We ran harmonic transition-state theory on rev-vdW-DF2 on H-H bond scission in adsorbed H₂ to give 2 H* on Rh(211) precovered by 15.0 H nm⁻² (simulation cell of 1.07 nm² in the surface plane) (remark: this method missed its lab check on clean surfaces' barriers; getting through the layer probably has a higher barrier) and found that its log10 of the reverse rate constant in s⁻¹ at 300 °C, per site at unit coverages is 8.1 and its base-10 logarithm of the reaction probability per incident gas molecule at 300 °C, if not blocked by the layer is -0.7.

We ran hybrid DFT (HSE06) on an O vacancy in sinoite (disilicon dinitride oxide) (charge -1, spin 1/2, about C1 symmetry, nucleus: Si with 3 N at 1.79 to 1.84 Å and 1 Si at 2.38 Å, with the most spin) and found that its spin density integrated over the atom's Voronoi cell is 0.277 electrons, its N_p↑ − N_p↓ in the atom's PAW sphere is 0.051 electrons and its d-orbital spin population in the atom's PAW sphere is 0.029 electrons.

When the aqueous cleavage of the Si-Sn bond of SiH2(OH)-SnH3 (a cluster model of SiGeSn) by HF (3 further explicit waters, etchant at 1 mol/L, associative path) is calculated with DLPNO-CCSD(T)/CBS//B3LYP-D4 plus ωB97M-V/SMD solvation (remark: this method missed its lab check), the ΔG(separated reactants → product complex) at 25 °C is -77.2 kJ mol⁻¹.

When the reaction Hacac → acac* + H* (by O-H scission; Hacac = acetylacetone (enol)) on hydroxylated monoclinic ZrO₂(1̄11) with 4.5 bridging OH nm⁻² (lateral cell area: 1.33 nm²) is calculated with r2SCAN+rVV10, the length of the new H-O bond in the product is 0.98 Å and the length of the new O-Zr bond in the product is 2.23 Å.

When the electron-impact fragmentation of ReO₃(OH) gas into the positive ion ReO₃⁺ and the negative ion OH⁻ is calculated with B2GP-PLYP-D3(BJ)//ωB97X-D3(BJ) (remark: not checked against measurements), the 0 K thermochemical threshold energy is 13.18 eV.

We ran binary-encounter-Bethe (BEB) theory on Hartree-Fock orbitals with an ωB97M-V threshold on gaseous SMe (name: methanethiyl radical) (remark: not checked against measurements) and found that its Maxwellian EII rate coefficient at kT_e = 2 eV is 2.4e-16 m³/s, its Maxwellian EII rate coefficient at kT_e = 3 eV is 1.7e-15 m³/s, its Maxwellian EII rate coefficient at kT_e = 5 eV is 1e-14 m³/s and its Maxwellian EII rate coefficient at kT_e = 10 eV is 5e-14 m³/s.

When the reaction O-[C6H15Si]* + HfCp(NMe2)3 → O-Hf(C5H5)(NMe2)2* + [C6H15Si]NMe2 (HfCp(NMe2)3 = (cyclopentadienyl)tris(dimethylamido)hafnium) at a full inhibitor layer of butyl(dimethylamino)dimethylsilane (bound by SiMe2(nBu)(NMe2) + H* → SiC6H15* + C2H7N; 2.5 per nm²), less one molecule per cell, on a-HfO₂ slab with 6.7 surface OH per nm² (lateral cell area: 1.19 nm²) is calculated with r2SCAN+rVV10 (remark: not checked against measurements; from a constrained structure, not a true saddle; one patch of a glass that a learned potential made), the ΔE‡ relative to the separated reactants is 2.70 eV and the energy barrier with respect to the adsorbed state is 3.66 eV.

When a S substitutional on N in beta-silicon nitride (P6₃/m) (N position 2c on the triad axis, defect charge +1, n_defect = 1 × 10²⁰ cm⁻³, carrier–phonon scattering omitted) is calculated with r2SCAN + T-matrix and Boltzmann transport (remark: this method missed its lab check on dopants that give free carriers; the defect's scattering is probably a little low; this method makes the pure crystal's conductivity far too high), the ⟨τ_ph-def⁻¹⟩ at 2 THz (IFC perturbation only) is 0.13 ns⁻¹, the ⟨τ_ph-def⁻¹⟩ at 3 THz (IFC perturbation only) is 1.6 ns⁻¹, the ⟨τ_ph-def⁻¹⟩ at 4 THz (IFC perturbation only) is 2.8 ns⁻¹, the ⟨τ_ph-def⁻¹⟩ at 6 THz (IFC perturbation only) is 110 ns⁻¹, the ⟨τ_ph-def⁻¹⟩ at 8 THz (IFC perturbation only) is 94 ns⁻¹ and the ⟨τ_ph-def⁻¹⟩ at 12 THz (IFC perturbation only) is 71 ns⁻¹.